Calculated properties

r2SCAN gives Cu2NiSi (P4/mmm) a width of hyperbolic range of 0.00 eV and a mean interband ε2 from 800 to 2500 nm of 12.

r2SCAN predicts that ScAuIn2 (P4/mmm) has a width of hyperbolic range of 0.00 eV and a mean interband ε2 from 800 to 2500 nm of 29.

r2SCAN predicts that SrAgAl2 (R3m) has a width of hyperbolic range of 0.00 eV and a mean interband ε2 from 800 to 2500 nm of 21.

r2SCAN predicts that Y3Cu4Ga2 (C2/m) has a width of hyperbolic range of 0.00 eV and a mean interband ε2 from 800 to 2500 nm of 45.

r2SCAN gives Ca2Pd3PtAs4 (P-4m2) a width of hyperbolic range of 0.00 eV and a mean interband ε2 from 800 to 2500 nm of 41.

r2SCAN predicts that Nb2RuPd (P4/mmm) has a width of hyperbolic range of 0.00 eV and a mean interband ε2 from 800 to 2500 nm of 52.

r2SCAN gives MgAu6Al5 (Cmmm) a width of hyperbolic range of 0.00 eV and a mean interband ε2 from 800 to 2500 nm of 52.

r2SCAN+rVV10 predicts that Y8Ge3Te5 (R-3m) has a width of hyperbolic range of 0.00 eV and a mean interband ε2 from 800 to 2500 nm of 3.7.

r2SCAN predicts that Sr2CuZn5 (Cmcm) has a width of hyperbolic range of 0.00 eV and a mean interband ε2 from 800 to 2500 nm of 55.

r2SCAN gives HfZr6Nb (Amm2) a width of hyperbolic range of 0.00 eV and a mean interband ε2 from 800 to 2500 nm of 59.

r2SCAN predicts that Y2NiPt (Pmc21) has a width of hyperbolic range of 0.00 eV and a mean interband ε2 from 800 to 2500 nm of 35.

r2SCAN gives La2Ni4Cu5 (Fmmm) a width of hyperbolic range of 0.00 eV and a mean interband ε2 from 800 to 2500 nm of 47.

r2SCAN predicts that Ca2Pd3Ga4Si (P-4m2) has a width of hyperbolic range of 0.00 eV and a mean interband ε2 from 800 to 2500 nm of 42.

r2SCAN gives Ca3Pd2 (R-3) a width of hyperbolic range of 0.00 eV and a mean interband ε2 from 800 to 2500 nm of 36.

r2SCAN predicts that AgPd2Te2 (C2/m) has a width of hyperbolic range of 0.00 eV and a mean interband ε2 from 800 to 2500 nm of 30.

r2SCAN predicts that Mg2Ir3PdSi4 (P-4m2) has a width of hyperbolic range of 0.00 eV and a mean interband ε2 from 800 to 2500 nm of 42.

r2SCAN gives Pd3Cu (Imm2) a width of hyperbolic range of 0.00 eV and a mean interband ε2 from 800 to 2500 nm of 42.

r2SCAN predicts that La2AgAl3 (P63/mmc) has a width of hyperbolic range of 0.00 eV and a mean interband ε2 from 800 to 2500 nm of 43.

r2SCAN gives SrSc2Pd3 (P4/mmm) a width of hyperbolic range of 0.00 eV and a mean interband ε2 from 800 to 2500 nm of 23.

r2SCAN gives LaMg2Pt4Al (R-3m) a width of hyperbolic range of 0.00 eV and a mean interband ε2 from 800 to 2500 nm of 50.

r2SCAN gives La4Pd3Zn (Pmm2) a width of hyperbolic range of 0.00 eV and a mean interband ε2 from 800 to 2500 nm of 36.

r2SCAN predicts that Mg4Rh2CuAu (R-3m) has a width of hyperbolic range of 0.00 eV and a mean interband ε2 from 800 to 2500 nm of 22.

r2SCAN predicts that Sr2Pd3Zn4Ga (P-4m2) has a width of hyperbolic range of 0.00 eV and a mean interband ε2 from 800 to 2500 nm of 40.

r2SCAN predicts that YMg7 (I4/mmm) has a width of hyperbolic range of 0.00 eV and a mean interband ε2 from 800 to 2500 nm of 45.